First-principles data

With r2SCAN meta-GGA, we obtain for PrSiP3 in Pna21 a first-neighbor distance r(Si–P) of 2.19 Å, a closest P–P contact distance of 2.26 Å and a first-neighbor distance r(Pr–P) of 2.95 Å. With r2SCAN meta-GGA, we obtain for Y2Pd4GaAl3 in P-4m2 a first-neighbor distance r(Pd–Al) of 2.42 Å, a first-neighbor distance r(Pd–Ga) of 2.52 Å and a first-neighbor distance r(Y–Pd) of 3.23 Å.